First-principles data

YGaSe3 (R3m) by LDA (remark: doubtful: it includes the strain energy of another functional's geometry) => energy of formation -1.18 eV/atom
ZnAu (R-3m, #166), 1:1 superlattice by PBEsol => resistivity times mean free path, ρλ (along c) 8.047 10⁻¹⁶ Ω m²
BaPd4O8 (R-3m, #166) by PET-OMat-S (machine-learned potential) => volume 16.7 Å³/atom
La2Ag3Si (Pmm2, #25) by r2SCAN (remark: doubtful: it relaxed to a cell whose proportions differ from the given one's by over 8%) => elastic Debye temperature 172.3 K
ZrTiGe2O8 (Immm, #71) by LDA (remark: doubtful: it includes the strain energy of another functional's geometry) => energy of mixing from TiGeO4 and ZrGeO4 in the Cmmm structure 6.299 meV/atom
CuSn2 (Fm-3m, #225), with the lattice vectors of IrSn2 by vdW-DF-cx (remark: doubtful) => density of states within about 0.2 eV of the Fermi level 0.495 states/eV per atom, mean Fermi velocity 10.82 10⁵ m/s
HfZrSnS6 (Cm, #8) by LDA => hole mass (harmonic mean over directions) 0.600 m_e
MgZn2In2Se6 (P1) by PBEsol => computed band gap 0.89 eV
Y3PdZn3Si2 (P-62m, #189) by PBEsol (remark: without LO-TO splitting) => top optical phonon 315 cm-1
KHBr2 (R-3m, #166) by r2SCAN => volume 36.4 Å³/atom
CoPb2I6 (C2/m, #12) by PBEsol => largest spin moment on one atom 2.298 μB
RbNa2H3 (Immm) by PBEsol => mean electronic relative permittivity 3.099, long-wavelength refractive index (mean over directions) 1.760